Relaxed structures from a DFT study of Nb on Ga's site in GaP (F-43m)

They can include metastable forms and reference structures, such as a clean host or a free molecule. Learned potentials proposed many of the starting structures, and made any amorphous part.

A periodic cell (Ga107NbP108, charge -1, net moment 1 μB), relaxed in HSE06:
216
Lattice="0 0 16.3558 0 16.3559 0 -16.3559 0 0" pbc="T T T"
Ga -10.913 0 0
Ga -5.442 0 0
Nb -0.012 0.01 0.001
Ga -13.621 2.732 0.003
Ga -8.178 2.725 0
Ga 0 5.442 0
Ga -10.899 5.456 0.001
Ga -5.458 5.458 0
Ga -13.631 8.178 0
Ga -8.179 8.179 0
Ga -2.725 8.178 0
Ga -10.901 10.901 -0.001
Ga -5.457 10.899 0.001
Ga 0 10.913 0
Ga -8.178 13.631 0
Ga -2.732 13.62 0.003
P -14.955 1.394 1.391
P -9.543 1.362 1.363
P -4.083 1.359 1.368
P -12.257 4.1 1.363
P -6.814 4.088 1.364
P -1.359 4.084 1.368
P -14.994 6.813 1.362
P -9.538 6.818 1.364
P -4.088 6.814 1.364
P -12.267 9.541 1.364
P -6.818 9.538 1.364
P -1.362 9.543 1.363
P -14.996 12.27 1.367
P -9.541 12.267 1.364
P -4.1 12.257 1.363
P -12.271 14.995 1.367
P -6.813 14.994 1.362
P -1.395 14.954 1.392
Ga -13.618 0.02 2.743
Ga -8.178 0 2.726
Ga -16.331 2.733 2.743
Ga -10.906 2.726 2.728
Ga -5.446 2.719 2.722
Ga -2.719 5.446 2.723
Ga -13.631 5.451 2.729
Ga -8.177 5.451 2.725
Ga -10.905 8.179 2.725
Ga -5.451 8.177 2.725
Ga 0 8.178 2.726
Ga -13.636 10.909 2.722
Ga -8.179 10.905 2.725
Ga -2.726 10.905 2.728
Ga -10.909 13.636 2.722
Ga -5.451 13.631 2.728
Ga -0.021 13.617 2.744
Ga -2.733 16.333 2.744
P -12.249 1.367 4.113
P -6.815 1.364 4.09
P -1.364 1.365 4.091
P -14.991 4.108 4.112
P -9.54 4.09 4.089
P -4.088 4.088 4.088
P -12.265 6.816 4.089
P -6.815 6.815 4.089
P -1.364 6.815 4.091
P -14.993 9.54 4.09
P -9.541 9.541 4.089
P -4.091 9.54 4.089
P -1.367 12.248 4.114
P -12.268 12.268 4.088
P -6.816 12.266 4.089
P -14.993 14.992 4.09
P -9.54 14.993 4.09
P -4.107 14.991 4.112
Ga 0 0 5.447
Ga -2.722 2.722 5.448
Ga -5.45 5.45 5.449
Ga -10.906 10.906 5.449
Ga -13.635 13.634 5.448
Ga -10.894 0.001 5.463
Ga -5.461 -0.001 5.463
Ga -13.627 2.73 5.458
Ga -8.177 2.726 5.451
Ga -10.904 5.452 5.451
Ga 0.001 5.462 5.463
Ga -13.629 8.178 5.451
Ga -8.178 8.178 5.451
Ga -2.726 8.177 5.451
Ga -5.452 10.904 5.451
Ga -0.001 10.893 5.464
Ga -8.178 13.63 5.451
Ga -2.73 13.627 5.458
P -14.993 1.363 6.816
P -9.534 1.365 6.821
P -4.091 1.365 6.816
P -12.263 4.093 6.819
P -6.815 4.09 6.813
P -1.365 4.091 6.816
P -14.99 6.821 6.821
P -9.54 6.816 6.815
P -4.091 6.815 6.814
P -12.265 9.54 6.813
P -6.816 9.54 6.815
P -1.366 9.534 6.821
P -14.991 12.265 6.816
P -9.54 12.265 6.813
P -4.093 12.263 6.819
P -12.265 14.991 6.816
P -6.821 14.991 6.821
P -1.363 14.993 6.816
Ga -13.629 0 8.178
Ga -8.178 -0.001 8.178
Ga -2.727 0 8.178
Ga -10.902 2.727 8.179
Ga -5.453 2.726 8.176
Ga 0 2.727 8.178
Ga -13.629 5.453 8.18
Ga -8.178 5.452 8.178
Ga -2.727 5.453 8.176
Ga -10.904 8.178 8.178
Ga -5.452 8.178 8.178
Ga 0.001 8.178 8.178
Ga -13.629 10.902 8.176
Ga -8.178 10.904 8.178
Ga -2.727 10.902 8.179
Ga -10.902 13.629 8.176
Ga -5.453 13.629 8.18
Ga 0 13.629 8.178
P -12.264 1.365 9.539
P -6.821 1.366 9.535
P -1.363 1.363 9.54
P -14.991 4.091 9.54
P -9.54 4.091 9.542
P -4.092 4.092 9.537
P -12.265 6.816 9.542
P -6.815 6.815 9.541
P -1.366 6.821 9.535
P -14.99 9.535 9.535
P -9.54 9.54 9.541
P -4.091 9.54 9.542
P -12.263 12.263 9.536
P -6.816 12.265 9.542
P -1.365 12.264 9.539
P -14.993 14.992 9.539
P -9.535 14.991 9.535
P -4.091 14.991 9.54
Ga -10.895 -0.002 10.893
Ga -5.462 0.001 10.893
Ga 0.001 -0.001 10.909
Ga -13.634 2.721 10.907
Ga -8.178 2.726 10.905
Ga -2.728 2.728 10.898
Ga -10.906 5.45 10.907
Ga -5.452 5.452 10.905
Ga -0.001 5.462 10.893
Ga -13.629 8.178 10.905
Ga -8.178 8.178 10.905
Ga -2.726 8.178 10.905
Ga -10.903 10.903 10.904
Ga -5.45 10.906 10.907
Ga 0.002 10.894 10.893
Ga -13.626 13.626 10.897
Ga -8.178 13.629 10.905
Ga -2.721 13.633 10.907
P -4.108 1.366 12.244
P -1.366 4.108 12.243
P -14.99 12.249 12.242
P -12.25 14.99 12.243
P -14.99 1.363 12.265
P -9.541 1.363 12.265
P -12.268 4.088 12.268
P -6.816 4.09 12.267
P -14.992 6.816 12.265
P -9.541 6.815 12.267
P -4.09 6.816 12.267
P -12.265 9.54 12.266
P -6.815 9.541 12.267
P -1.363 9.54 12.265
P -9.54 12.266 12.267
P -4.088 12.268 12.268
P -6.816 14.992 12.265
P -1.362 14.989 12.265
Ga -8.178 0 13.63
Ga -2.736 0.017 13.609
Ga -10.91 2.719 13.634
Ga -5.451 2.725 13.628
Ga -0.018 2.737 13.609
Ga -13.636 5.447 13.633
Ga -8.179 5.451 13.631
Ga -2.726 5.451 13.628
Ga -10.905 8.177 13.63
Ga -5.451 8.179 13.631
Ga 0 8.178 13.63
Ga -13.631 10.906 13.627
Ga -8.177 10.905 13.63
Ga -2.719 10.909 13.633
Ga -16.329 13.62 13.617
Ga -10.906 13.631 13.627
Ga -5.447 13.636 13.633
Ga -13.621 16.33 13.617
P -12.271 1.359 14.989
P -6.813 1.362 14.994
P -1.407 1.406 14.955
P -14.996 4.085 14.988
P -9.541 4.088 14.992
P -4.101 4.102 14.993
P -12.267 6.815 14.992
P -6.819 6.819 14.992
P -1.362 6.813 14.994
P -14.994 9.543 14.993
P -9.539 9.539 14.992
P -4.088 9.541 14.992
P -12.259 12.259 14.992
P -6.815 12.267 14.992
P -1.359 12.271 14.988
P -14.967 14.967 14.972
P -9.543 14.994 14.993
P -4.084 14.995 14.989
Ga -2.737 2.738 16.353
Ga -13.625 13.624 16.351

A periodic cell (Ga107NbP108, net moment 2 μB), relaxed in HSE06:
216
Lattice="0 0 16.3558 0 16.3559 0 -16.3559 0 0" pbc="T T T"
Ga -10.903 0 0
Ga -5.452 0 0
Ga -13.607 2.749 -0.001
Ga -8.178 2.727 0
Ga -2.748 2.748 0
Ga -5.46 5.461 0.001
Ga 0 5.452 0
Ga -13.629 8.178 0
Ga -8.178 8.178 0
Ga -2.727 8.178 0
Ga -10.895 10.895 0.001
Ga -5.461 10.895 -0.001
Ga 0 10.903 0
Ga -13.607 13.607 0
Ga -8.178 13.629 0
Ga -2.749 13.607 -0.001
Nb -16.353 16.352 0.004
P -14.945 1.411 1.411
P -9.54 1.363 1.363
P -4.092 1.365 1.364
P -12.252 4.104 1.366
P -6.817 4.09 1.364
P -1.365 4.092 1.364
P -14.993 6.816 1.363
P -9.537 6.819 1.365
P -4.09 6.817 1.364
P -12.265 9.539 1.364
P -6.819 9.537 1.365
P -1.363 9.54 1.363
P -14.992 12.264 1.364
P -9.54 12.265 1.364
P -4.104 12.252 1.366
P -1.411 14.945 1.412
P -12.264 14.992 1.364
P -6.816 14.993 1.363
Ga -13.606 0 2.75
Ga -8.178 0 2.727
Ga -2.749 0.001 2.749
Ga -10.9 2.727 2.727
Ga -5.454 2.727 2.727
Ga -0.001 2.749 2.749
Ga -13.629 5.456 2.727
Ga -8.177 5.453 2.727
Ga -2.727 5.454 2.727
Ga -10.903 8.178 2.727
Ga -5.453 8.177 2.727
Ga 0 8.178 2.727
Ga -13.629 10.902 2.727
Ga -8.178 10.903 2.727
Ga -2.727 10.9 2.727
Ga -10.902 13.629 2.727
Ga -5.456 13.629 2.727
Ga 0 13.606 2.75
P -12.251 1.366 4.105
P -6.817 1.364 4.091
P -1.364 1.365 4.092
P -14.99 4.104 4.104
P -9.54 4.091 4.091
P -4.089 4.089 4.089
P -12.265 6.817 4.091
P -6.815 6.815 4.09
P -1.364 6.817 4.09
P -14.992 9.539 4.09
P -9.541 9.541 4.09
P -4.091 9.54 4.091
P -12.267 12.267 4.089
P -6.817 12.265 4.091
P -1.366 12.251 4.105
P -14.992 14.992 4.092
P -9.539 14.992 4.09
P -4.104 14.99 4.104
Ga -5.461 0.002 5.461
Ga 0 0 5.453
Ga -13.629 2.727 5.456
Ga -8.178 2.727 5.453
Ga -2.727 2.727 5.454
Ga -10.903 5.453 5.453
Ga -5.452 5.452 5.452
Ga -0.002 5.461 5.461
Ga -13.628 8.178 5.453
Ga -8.178 8.178 5.452
Ga -2.727 8.178 5.453
Ga -16.354 10.895 5.461
Ga -10.904 10.904 5.452
Ga -5.453 10.903 5.453
Ga -13.629 13.629 5.454
Ga -8.178 13.628 5.453
Ga -2.727 13.629 5.456
Ga -10.895 16.354 5.461
P -14.993 1.363 6.816
P -9.537 1.365 6.819
P -4.091 1.364 6.816
P -12.265 4.091 6.816
P -6.815 4.09 6.815
P -1.364 4.09 6.816
P -14.991 6.819 6.819
P -9.541 6.815 6.815
P -4.09 6.815 6.815
P -12.266 9.541 6.815
P -6.815 9.541 6.815
P -1.365 9.537 6.819
P -14.992 12.265 6.816
P -9.541 12.266 6.815
P -4.091 12.265 6.816
P -12.265 14.992 6.816
P -6.819 14.991 6.819
P -1.363 14.993 6.816
Ga -13.629 0 8.178
Ga -8.178 0 8.178
Ga -2.727 0 8.178
Ga -10.903 2.727 8.178
Ga -5.453 2.727 8.178
Ga 0 2.727 8.178
Ga -13.628 5.453 8.178
Ga -8.178 5.453 8.178
Ga -2.727 5.453 8.178
Ga -10.903 8.178 8.178
Ga -5.453 8.178 8.178
Ga 0 8.178 8.178
Ga -13.628 10.903 8.177
Ga -8.178 10.903 8.178
Ga -2.727 10.903 8.178
Ga -10.903 13.628 8.177
Ga -5.453 13.628 8.179
Ga 0 13.629 8.178
P -12.265 1.364 9.539
P -6.819 1.365 9.537
P -1.363 1.363 9.54
P -14.992 4.091 9.539
P -9.541 4.09 9.541
P -4.091 4.091 9.54
P -12.266 6.815 9.541
P -6.815 6.815 9.541
P -1.365 6.819 9.537
P -14.991 9.537 9.537
P -9.541 9.541 9.541
P -4.09 9.541 9.541
P -12.265 12.265 9.539
P -6.815 12.266 9.541
P -1.364 12.265 9.539
P -14.993 14.993 9.54
P -9.537 14.991 9.537
P -4.09 14.992 9.54
Ga -10.895 0.002 10.895
Ga -5.46 -0.001 10.895
Ga 0 0 10.903
Ga -13.629 2.727 10.902
Ga -8.178 2.727 10.903
Ga -2.727 2.727 10.9
Ga -10.904 5.452 10.904
Ga -5.453 5.453 10.903
Ga 0.001 5.461 10.895
Ga -13.628 8.177 10.903
Ga -8.178 8.178 10.903
Ga -2.727 8.178 10.903
Ga -10.903 10.903 10.903
Ga -5.452 10.904 10.904
Ga -0.002 10.895 10.895
Ga -13.629 13.629 10.9
Ga -8.177 13.629 10.903
Ga -2.727 13.629 10.902
P -14.992 1.365 12.264
P -9.539 1.364 12.265
P -4.103 1.366 12.252
P -12.267 4.089 12.266
P -6.816 4.091 12.265
P -1.366 4.104 12.252
P -14.992 6.817 12.265
P -9.541 6.815 12.266
P -4.09 6.816 12.265
P -12.265 9.54 12.265
P -6.815 9.541 12.266
P -1.364 9.539 12.265
P -14.99 12.252 12.252
P -9.54 12.265 12.265
P -4.089 12.267 12.267
P -12.252 14.99 12.252
P -6.817 14.992 12.265
P -1.365 14.992 12.264
Ga -13.607 0.002 13.607
Ga -8.178 0 13.629
Ga -2.748 0 13.608
Ga -10.902 2.727 13.629
Ga -5.456 2.727 13.629
Ga 0 2.748 13.608
Ga -13.629 5.454 13.629
Ga -8.178 5.453 13.629
Ga -2.727 5.456 13.629
Ga -10.903 8.178 13.628
Ga -5.453 8.178 13.629
Ga 0 8.178 13.629
Ga -13.629 10.9 13.629
Ga -8.178 10.903 13.629
Ga -2.727 10.902 13.629
Ga -10.9 13.629 13.629
Ga -5.454 13.629 13.629
Ga -0.001 13.607 13.607
P -1.408 1.408 14.948
P -14.945 14.945 14.944
P -12.264 1.364 14.991
P -6.816 1.363 14.993
P -14.992 4.092 14.991
P -9.539 4.09 14.992
P -4.103 4.104 14.99
P -12.265 6.817 14.992
P -6.819 6.819 14.991
P -1.363 6.816 14.993
P -14.993 9.54 14.993
P -9.537 9.537 14.991
P -4.09 9.539 14.992
P -12.251 12.251 14.99
P -6.817 12.265 14.992
P -1.364 12.264 14.991
P -9.54 14.993 14.993
P -4.092 14.992 14.991
Ga -10.895 5.461 16.354

A periodic cell (Ga107NbP108, charge +1, net moment 1 μB), relaxed in HSE06:
216
Lattice="0 0 16.3558 0 16.3559 0 -16.3559 0 0" pbc="T T T"
Ga -10.894 0 0
Ga -5.463 0 0
Ga -8.178 2.728 0
Ga -2.747 2.747 0.027
Ga -5.453 5.453 0.003
Ga 0 5.463 0
Ga -13.628 8.178 0
Ga -8.178 8.178 0
Ga -2.728 8.178 0
Ga -10.902 10.902 0.003
Ga 0 10.894 0
Ga -13.609 13.609 0.027
Ga -8.178 13.628 0
Nb -16.35 16.35 0.007
P -14.967 1.39 1.42
P -9.539 1.363 1.364
P -4.098 1.362 1.365
P -12.267 4.089 1.368
P -6.817 4.09 1.362
P -1.362 4.098 1.365
P -14.993 6.817 1.364
P -9.542 6.815 1.363
P -4.09 6.817 1.362
P -12.266 9.54 1.363
P -6.815 9.542 1.363
P -1.363 9.539 1.364
P -14.995 12.259 1.366
P -9.54 12.266 1.363
P -4.089 12.267 1.368
P -12.259 14.995 1.366
P -6.817 14.993 1.364
P -1.39 14.967 1.42
Ga -8.178 0 2.729
Ga -10.899 2.724 2.728
Ga -5.459 2.733 2.731
Ga -13.632 5.457 2.728
Ga -8.178 5.454 2.727
Ga -2.733 5.46 2.731
Ga -10.902 8.178 2.727
Ga -5.454 8.178 2.727
Ga 0 8.178 2.729
Ga -13.623 10.897 2.732
Ga -8.178 10.902 2.727
Ga -2.724 10.899 2.728
Ga -10.897 13.623 2.732
Ga -5.457 13.632 2.728
Ga -2.761 0.024 2.766
Ga -0.024 2.761 2.767
Ga -16.334 13.595 2.768
Ga -13.595 16.334 2.767
P -12.255 1.368 4.106
P -6.816 1.364 4.09
P -1.367 1.368 4.107
P -14.989 4.101 4.105
P -9.541 4.09 4.088
P -4.091 4.091 4.09
P -12.266 6.815 4.088
P -6.816 6.816 4.089
P -1.364 6.816 4.09
P -14.992 9.54 4.09
P -9.54 9.54 4.089
P -4.09 9.541 4.088
P -12.265 12.265 4.091
P -6.815 12.266 4.088
P -1.367 12.255 4.106
P -14.989 14.989 4.106
P -9.54 14.993 4.09
P -4.1 14.989 4.105
Ga -5.461 0.005 5.462
Ga 0 0 5.465
Ga -13.629 2.728 5.462
Ga -8.178 2.728 5.452
Ga -2.735 2.735 5.464
Ga -10.902 5.454 5.452
Ga -5.455 5.455 5.453
Ga -0.004 5.461 5.462
Ga -13.627 8.178 5.452
Ga -8.178 8.178 5.453
Ga -2.728 8.178 5.452
Ga -16.351 10.894 5.463
Ga -10.901 10.901 5.453
Ga -5.454 10.902 5.452
Ga -13.621 13.621 5.464
Ga -8.178 13.627 5.452
Ga -2.727 13.628 5.462
Ga -10.894 16.352 5.463
P -14.992 1.364 6.819
P -9.537 1.365 6.817
P -4.093 1.365 6.819
P -12.264 4.092 6.816
P -6.816 4.091 6.814
P -1.365 4.093 6.819
P -14.991 6.819 6.817
P -9.541 6.816 6.815
P -4.091 6.816 6.814
P -12.265 9.54 6.814
P -6.815 9.541 6.815
P -1.365 9.537 6.817
P -14.991 12.263 6.819
P -9.54 12.265 6.814
P -4.092 12.264 6.816
P -12.263 14.991 6.819
P -6.819 14.991 6.817
P -1.364 14.992 6.819
Ga -13.626 0 8.178
Ga -8.177 0 8.178
Ga -2.73 0 8.178
Ga -10.899 2.729 8.177
Ga -5.456 2.729 8.179
Ga 0 2.73 8.178
Ga -13.627 5.456 8.177
Ga -8.178 5.454 8.178
Ga -2.729 5.456 8.179
Ga -10.902 8.178 8.178
Ga -5.454 8.178 8.178
Ga 0 8.178 8.178
Ga -13.627 10.9 8.179
Ga -8.178 10.902 8.178
Ga -2.729 10.9 8.177
Ga -10.9 13.627 8.179
Ga -5.456 13.627 8.177
Ga 0 13.626 8.178
P -12.263 1.365 9.536
P -6.818 1.365 9.539
P -1.364 1.364 9.537
P -14.992 4.093 9.536
P -9.54 4.091 9.541
P -4.092 4.092 9.54
P -12.265 6.817 9.541
P -6.816 6.816 9.541
P -1.365 6.818 9.539
P -14.991 9.537 9.539
P -9.541 9.541 9.541
P -4.091 9.54 9.541
P -12.264 12.264 9.539
P -6.816 12.265 9.541
P -1.365 12.263 9.536
P -14.992 14.992 9.536
P -9.537 14.991 9.539
P -4.093 14.992 9.536
Ga -10.895 0.005 10.893
Ga 0 0 10.891
Ga -13.621 2.736 10.891
Ga -8.178 2.729 10.903
Ga -2.727 2.728 10.894
Ga -16.352 5.461 10.894
Ga -10.901 5.455 10.902
Ga -5.454 5.454 10.904
Ga -13.627 8.178 10.904
Ga -8.178 8.178 10.903
Ga -2.729 8.178 10.903
Ga -10.902 10.902 10.904
Ga -5.455 10.901 10.902
Ga -0.005 10.895 10.893
Ga -13.629 13.629 10.893
Ga -8.178 13.628 10.904
Ga -2.735 13.621 10.891
Ga -5.461 16.352 10.894
P -14.989 1.368 12.248
P -1.368 14.989 12.248
P -9.54 1.364 12.266
P -4.099 1.368 12.252
P -12.265 4.091 12.265
P -6.815 4.09 12.268
P -1.367 4.1 12.252
P -14.993 6.817 12.266
P -9.54 6.816 12.267
P -4.09 6.815 12.267
P -12.266 9.542 12.268
P -6.816 9.54 12.267
P -1.364 9.54 12.265
P -14.989 12.256 12.25
P -9.541 12.266 12.268
P -4.091 12.265 12.265
P -12.256 14.989 12.251
P -6.817 14.993 12.266
Ga -13.595 0.025 13.588
Ga -8.178 0 13.627
Ga -10.897 2.733 13.624
Ga -5.457 2.724 13.628
Ga -16.333 2.759 13.59
Ga -13.623 5.46 13.624
Ga -8.178 5.454 13.629
Ga -2.724 5.457 13.627
Ga -10.902 8.179 13.629
Ga -5.454 8.178 13.629
Ga 0 8.178 13.627
Ga -13.632 10.899 13.628
Ga -8.179 10.902 13.629
Ga -2.733 10.896 13.624
Ga -10.899 13.633 13.628
Ga -5.46 13.623 13.624
Ga -0.025 13.595 13.587
Ga -2.759 16.333 13.591
P -1.379 1.38 14.941
P -14.971 14.97 14.931
P -12.258 1.362 14.99
P -6.817 1.364 14.992
P -14.994 4.099 14.99
P -9.54 4.091 14.993
P -4.087 4.088 14.987
P -12.266 6.817 14.993
P -6.814 6.814 14.993
P -1.364 6.817 14.992
P -14.993 9.539 14.992
P -9.542 9.542 14.993
P -4.091 9.54 14.993
P -12.268 12.268 14.988
P -6.816 12.266 14.993
P -1.362 12.258 14.99
P -9.539 14.993 14.992
P -4.098 14.995 14.99
Ga -13.607 2.75 16.327
Ga -2.749 13.607 16.327
Ga -10.902 5.454 16.353
Ga -5.454 10.902 16.353

A periodic cell (Ga107NbP108, charge -1, net moment 1 μB), relaxed in HSE06:
216
Lattice="0 0 16.3558 0 16.3559 0 -16.3559 0 0" pbc="T T T"
Ga -10.913 0 0
Ga -5.441 0 0
Nb -0.011 0.01 0.001
Ga -13.621 2.733 0.003
Ga -8.178 2.725 0
Ga 0 5.442 0
Ga -10.899 5.457 0.001
Ga -5.458 5.459 0
Ga -13.631 8.178 0
Ga -8.179 8.179 0
Ga -2.725 8.178 0
Ga -10.901 10.901 -0.001
Ga -5.456 10.899 0.001
Ga 0 10.913 0
Ga -8.178 13.631 0
Ga -2.732 13.62 0.003
P -14.955 1.394 1.391
P -9.543 1.362 1.363
P -4.083 1.359 1.368
P -12.257 4.1 1.363
P -6.814 4.088 1.364
P -1.359 4.084 1.368
P -14.994 6.814 1.362
P -9.538 6.818 1.364
P -4.088 6.814 1.364
P -12.267 9.541 1.364
P -6.818 9.538 1.364
P -1.362 9.543 1.363
P -14.996 12.27 1.367
P -9.541 12.268 1.364
P -4.099 12.257 1.363
P -12.271 14.995 1.367
P -6.813 14.994 1.362
P -1.394 14.955 1.392
Ga -13.618 0.02 2.743
Ga -8.178 0 2.726
Ga -16.331 2.733 2.743
Ga -10.906 2.726 2.728
Ga -5.446 2.719 2.722
Ga -2.719 5.446 2.723
Ga -13.631 5.451 2.729
Ga -8.177 5.451 2.725
Ga -10.905 8.179 2.725
Ga -5.451 8.177 2.725
Ga 0 8.178 2.726
Ga -13.636 10.909 2.722
Ga -8.179 10.905 2.725
Ga -2.726 10.905 2.728
Ga -10.909 13.636 2.722
Ga -5.45 13.631 2.728
Ga -0.022 13.617 2.744
Ga -2.732 16.333 2.743
P -12.249 1.367 4.113
P -6.815 1.364 4.09
P -1.364 1.365 4.091
P -14.991 4.108 4.112
P -9.54 4.091 4.089
P -4.088 4.088 4.088
P -12.265 6.816 4.089
P -6.815 6.815 4.089
P -1.364 6.816 4.091
P -14.993 9.54 4.09
P -9.541 9.542 4.089
P -4.091 9.54 4.089
P -1.367 12.248 4.114
P -12.268 12.268 4.088
P -6.816 12.266 4.089
P -14.993 14.992 4.09
P -9.54 14.993 4.09
P -4.107 14.991 4.112
Ga 0 0.001 5.447
Ga -2.722 2.722 5.448
Ga -5.45 5.45 5.449
Ga -10.906 10.906 5.449
Ga -13.635 13.634 5.449
Ga -10.894 0.001 5.463
Ga -5.461 -0.001 5.463
Ga -13.628 2.73 5.458
Ga -8.177 2.726 5.451
Ga -10.904 5.453 5.451
Ga 0.001 5.462 5.463
Ga -13.629 8.178 5.451
Ga -8.178 8.178 5.451
Ga -2.726 8.177 5.451
Ga -5.452 10.904 5.451
Ga -0.001 10.893 5.464
Ga -8.178 13.63 5.451
Ga -2.73 13.627 5.458
P -14.993 1.363 6.816
P -9.534 1.366 6.821
P -4.091 1.365 6.816
P -12.263 4.093 6.819
P -6.815 4.091 6.813
P -1.365 4.091 6.816
P -14.99 6.821 6.821
P -9.54 6.816 6.815
P -4.091 6.815 6.814
P -12.265 9.54 6.813
P -6.816 9.54 6.815
P -1.366 9.534 6.821
P -14.991 12.265 6.816
P -9.54 12.266 6.813
P -4.093 12.263 6.819
P -12.265 14.991 6.816
P -6.82 14.991 6.82
P -1.363 14.993 6.816
Ga -13.629 0 8.178
Ga -8.178 -0.001 8.178
Ga -2.727 0 8.178
Ga -10.902 2.727 8.179
Ga -5.453 2.727 8.176
Ga 0 2.727 8.178
Ga -13.629 5.453 8.18
Ga -8.178 5.452 8.178
Ga -2.726 5.453 8.176
Ga -10.904 8.178 8.178
Ga -5.452 8.178 8.178
Ga 0.001 8.178 8.178
Ga -13.629 10.903 8.176
Ga -8.178 10.904 8.178
Ga -2.727 10.902 8.179
Ga -10.902 13.629 8.176
Ga -5.453 13.629 8.18
Ga 0 13.629 8.178
P -12.264 1.365 9.539
P -6.821 1.366 9.535
P -1.363 1.363 9.54
P -14.991 4.091 9.54
P -9.54 4.091 9.542
P -4.092 4.092 9.537
P -12.265 6.816 9.542
P -6.815 6.815 9.541
P -1.366 6.821 9.535
P -14.99 9.535 9.535
P -9.54 9.54 9.541
P -4.091 9.54 9.542
P -12.263 12.263 9.536
P -6.816 12.265 9.542
P -1.365 12.264 9.539
P -14.993 14.993 9.539
P -9.535 14.991 9.535
P -4.091 14.991 9.54
Ga -10.895 -0.001 10.893
Ga -5.462 0.001 10.893
Ga 0.001 -0.001 10.909
Ga -13.634 2.721 10.907
Ga -8.178 2.726 10.905
Ga -2.728 2.729 10.898
Ga -10.906 5.45 10.907
Ga -5.452 5.452 10.905
Ga -0.001 5.463 10.892
Ga -13.629 8.178 10.905
Ga -8.178 8.178 10.905
Ga -2.726 8.179 10.905
Ga -10.903 10.904 10.904
Ga -5.45 10.906 10.907
Ga 0.002 10.894 10.893
Ga -13.626 13.626 10.897
Ga -8.178 13.629 10.905
Ga -2.721 13.633 10.907
P -4.107 1.366 12.244
P -1.366 4.109 12.243
P -14.99 12.249 12.242
P -12.25 14.99 12.243
P -14.99 1.363 12.265
P -9.541 1.364 12.265
P -12.268 4.088 12.268
P -6.816 4.09 12.267
P -14.992 6.816 12.265
P -9.541 6.815 12.267
P -4.091 6.816 12.267
P -12.265 9.54 12.266
P -6.815 9.541 12.267
P -1.363 9.54 12.265
P -9.54 12.266 12.267
P -4.088 12.268 12.268
P -6.816 14.993 12.266
P -1.362 14.989 12.265
Ga -8.178 0 13.63
Ga -2.736 0.017 13.609
Ga -10.91 2.719 13.634
Ga -5.451 2.726 13.628
Ga -0.018 2.737 13.609
Ga -13.636 5.447 13.633
Ga -8.179 5.451 13.631
Ga -2.726 5.451 13.628
Ga -10.905 8.177 13.63
Ga -5.451 8.179 13.631
Ga 0 8.178 13.63
Ga -13.631 10.906 13.627
Ga -8.177 10.905 13.63
Ga -2.719 10.909 13.633
Ga -16.329 13.62 13.617
Ga -10.907 13.631 13.627
Ga -5.447 13.636 13.633
Ga -13.621 16.331 13.617
P -12.272 1.36 14.989
P -6.813 1.362 14.994
P -1.406 1.406 14.955
P -14.996 4.085 14.988
P -9.541 4.088 14.992
P -4.101 4.102 14.993
P -12.267 6.815 14.992
P -6.819 6.819 14.992
P -1.362 6.813 14.994
P -14.994 9.543 14.993
P -9.539 9.539 14.992
P -4.088 9.541 14.992
P -12.259 12.259 14.992
P -6.815 12.267 14.992
P -1.359 12.271 14.988
P -14.966 14.967 14.972
P -9.543 14.994 14.993
P -4.084 14.995 14.989
Ga -2.737 2.738 16.353
Ga -13.625 13.624 16.351
